Simulation summary

r2SCAN+D3(BJ)-ATM run on BaSrMgTe3 (space group Cmcm, #63) finished: orientationally averaged electronic relative permittivity ε_r,∞ = 5.440, n_avg (long-wavelength limit, mean over directions) = 2.332
AM05 run on SrCdOTe (space group P63mc, #186) (remark: doubtful) finished: orientationally averaged electronic relative permittivity ε_r,∞ = 6.275, n_avg (long-wavelength limit, mean over directions) = 2.505
r2SCAN meta-GGA run on CsAcS2 (space group R-3m, #166) finished: orientationally averaged electronic relative permittivity ε_r,∞ = 4.110, n_avg (long-wavelength limit, mean over directions) = 2.027, birefringence (n_e − n_o) = -0.140
DFT (PBEsol) run on CdZn4SSe4 (space group I-4m2) (remark: doubtful) finished: orientationally averaged electronic relative permittivity ε_r,∞ = 7.317, n_avg (long-wavelength limit, mean over directions) = 2.705
r2SCAN meta-GGA run on ZnC4H4Se2S2 (space group C2) finished: orientationally averaged electronic relative permittivity ε_r,∞ = 3.788, n_avg (long-wavelength limit, mean over directions) = 1.946
AM05 run on Al2WO6 (space group P-31m), -3.6% biaxial strain in the (0001) plane finished: orientationally averaged electronic relative permittivity ε_r,∞ = 5.267, n_avg (long-wavelength limit, mean over directions) = 2.295, birefringence (n_e − n_o) = 0.257
r2SCAN+D3(BJ) run on Rb2NaRhBr6 (space group P-3m1, #164) finished: orientationally averaged electronic relative permittivity ε_r,∞ = 3.328, n_avg (long-wavelength limit, mean over directions) = 1.824
DFT (PBEsol) run on HgWO4 (mercury(II) tungstate) (space group C2/c, #15) finished: orientationally averaged electronic relative permittivity ε_r,∞ = 5.216, n_avg (long-wavelength limit, mean over directions) = 2.284
DFT-LDA run on RbClF2 (space group R-3m, #166) finished: orientationally averaged electronic relative permittivity ε_r,∞ = 2.079, n_avg (long-wavelength limit, mean over directions) = 1.442, birefringence (n_e − n_o) = 0.231
DFT (PBEsol) run on MgCdGe2P3As (space group P1, #1), uniaxial strain ∥ [010]: +4.5%, transverse dimensions constant (remark: doubtful) finished: orientationally averaged electronic relative permittivity ε_r,∞ = 12.55, n_avg (long-wavelength limit, mean over directions) = 3.542
r2SCAN meta-GGA run on CsRbNa2SeTe (space group P4mm) finished: orientationally averaged electronic relative permittivity ε_r,∞ = 3.784, n_avg (long-wavelength limit, mean over directions) = 1.945, birefringence (n_e − n_o) = -0.007
DFT (PBEsol) run on KGeO2H (space group Cmcm, #63) finished: orientationally averaged electronic relative permittivity ε_r,∞ = 2.286, n_avg (long-wavelength limit, mean over directions) = 1.512
DFT (PBEsol) run on Sr2PbS4 (space group P21/m), on the lattice of Sr2GeS4 (remark: doubtful) finished: orientationally averaged electronic relative permittivity ε_r,∞ = 7.306, n_avg (long-wavelength limit, mean over directions) = 2.703
DFT (PBEsol) run on KLaGe2O6 (space group Imm2, #44) (remark: doubtful) finished: orientationally averaged electronic relative permittivity ε_r,∞ = 5.405, n_avg (long-wavelength limit, mean over directions) = 2.325
r2SCAN meta-GGA run on Ag2ZnSiS4 (space group Pc) finished: orientationally averaged electronic relative permittivity ε_r,∞ = 5.807, n_avg (long-wavelength limit, mean over directions) = 2.410
HLE16 run on LiCu3TiTe4 (space group P-43m) finished: orientationally averaged electronic relative permittivity ε_r,∞ = 7.010, n_avg (long-wavelength limit, mean over directions) = 2.648, birefringence (n_e − n_o) = 0.000
r2SCAN meta-GGA run on Li2YLuS4 (space group I-4m2, #119) finished: orientationally averaged electronic relative permittivity ε_r,∞ = 5.514, n_avg (long-wavelength limit, mean over directions) = 2.348, birefringence (n_e − n_o) = -0.049
DFT (PBEsol) run on Y3Sc2InN6 (space group C2/m, #12) (remark: doubtful) finished: orientationally averaged electronic relative permittivity ε_r,∞ = 10.47, n_avg (long-wavelength limit, mean over directions) = 3.235
AM05 run on Na2HOBr (space group P21/m, #11) finished: orientationally averaged electronic relative permittivity ε_r,∞ = 2.698, n_avg (long-wavelength limit, mean over directions) = 1.643
r2SCAN+D3(BJ) run on Ba2HgO2Cl2 (space group C2/m, #12), with the lattice vectors of Sr2HgO2Cl2 finished: orientationally averaged electronic relative permittivity ε_r,∞ = 3.642, n_avg (long-wavelength limit, mean over directions) = 1.909
DFT (PBEsol) run on RbHgBiBr6 (space group P312, #149) finished: orientationally averaged electronic relative permittivity ε_r,∞ = 3.841, n_avg (long-wavelength limit, mean over directions) = 1.960, birefringence (n_e − n_o) = -0.256
r2SCAN meta-GGA run on BeZn3S2Se2 (space group Amm2, #38) finished: orientationally averaged electronic relative permittivity ε_r,∞ = 5.737, n_avg (long-wavelength limit, mean over directions) = 2.395
r2SCAN+D4 run on Ba2NF (space group R-3m, #166) (remark: doubtful) finished: orientationally averaged electronic relative permittivity ε_r,∞ = 4.834, n_avg (long-wavelength limit, mean over directions) = 2.199
DFT (PBEsol) run on ordered In0.4Al0.6As (space group I-4m2, #119) (remark: doubtful) finished: orientationally averaged electronic relative permittivity ε_r,∞ = 11.42, n_avg (long-wavelength limit, mean over directions) = 3.380
r2SCAN meta-GGA run on Sc3Y2GaN6 (space group P-6m2) finished: orientationally averaged electronic relative permittivity ε_r,∞ = 6.676, n_avg (long-wavelength limit, mean over directions) = 2.584
r2SCAN+D3(BJ)-ATM run on Zn2SnSe4 (space group I-4, #82), under 1.5 GPa finished: orientationally averaged electronic relative permittivity ε_r,∞ = 7.276, n_avg (long-wavelength limit, mean over directions) = 2.697
DFT (PBEsol) run on Mg4ZnS2TeSe2 (space group Cm, #8) finished: orientationally averaged electronic relative permittivity ε_r,∞ = 5.221, n_avg (long-wavelength limit, mean over directions) = 2.285
AK13 run on CaCdZnTe2Se (space group C2, #5) finished: orientationally averaged electronic relative permittivity ε_r,∞ = 5.191, n_avg (long-wavelength limit, mean over directions) = 2.278
HLE16 run on CuAgCdSiSe2Te2 (space group P1, #1) (remark: doubtful) finished: orientationally averaged electronic relative permittivity ε_r,∞ = 6.717, n_avg (long-wavelength limit, mean over directions) = 2.592
DFT (PBEsol) run on Mg2ZrO4 (space group C2/m, #12) finished: orientationally averaged electronic relative permittivity ε_r,∞ = 3.546, n_avg (long-wavelength limit, mean over directions) = 1.883
r2SCAN meta-GGA run on KNa2As (space group Immm) (remark: doubtful) finished: orientationally averaged electronic relative permittivity ε_r,∞ = 6.464, n_avg (long-wavelength limit, mean over directions) = 2.542
r2SCAN meta-GGA run on SrMg2H6 (space group P4/mmm, #123), under 8 GPa finished: orientationally averaged electronic relative permittivity ε_r,∞ = 3.498, n_avg (long-wavelength limit, mean over directions) = 1.870, birefringence (n_e − n_o) = -0.102